Calculated properties

With LAK on r²SCAN geometries, we obtain for an In atom (bonded to 6 O; 2.80 Å from the defect) at interstitial H (charge +1; as a hydroxyl; nearest metals Zn at 2.3 Å, Zn at 2.3 Å, Zn at 2.6 Å, Zn at 2.6 Å and In at 2.8 Å) in non-crystalline InGaZnO₄ (remark: such values missed their lab check, which had only other elements; a learned potential made the glass) a ¹¹⁵In nuclear quadrupole coupling constant (C_Q) of -141 MHz.

Calculations on the reaction CH4* → CH3* + H* on Ni(111) with harmonic transition-state theory on RPBE//rev-vdW-DF2 yield a log10 k_f(200 °C) in s⁻¹ of 0.3, a log10 k_f(300 °C) in s⁻¹ of 2.1, a log10 k_f(400 °C) in s⁻¹ of 3.4, a log10 of the reverse rate coefficient in s⁻¹ per surface site at 300 °C, for unit coverages of the reacting species of 7.8 and a log10 of the probability of reaction per surface impingement from the gas at 300 °C of -11.2.

Calculations on the gas-phase reaction AsMe2(OSiMe3) → AsMe2 + OSiMe3 with a collision-limit estimate on ωB97M-V//PBE0-D3(BJ) (remark: not checked against measurements) yield an upper limit of log10 k∞ (k∞ in s⁻¹) at 200 °C of -20.9, an upper limit of log10 k∞ (k∞ in s⁻¹) at 300 °C of -13.9 and an upper limit of log10 k∞ (k∞ in s⁻¹) at 400 °C of -9.0.

With B2GP-PLYP-D3(BJ)//ωB97X-D3(BJ), we obtain for the gas-phase dissociative ionization e⁻ + GeMe3Br → GeMe3 + Br⁺ + 2 e⁻ (remark: not checked against measurements) a 0 K thermochemical threshold energy of 15.56 eV.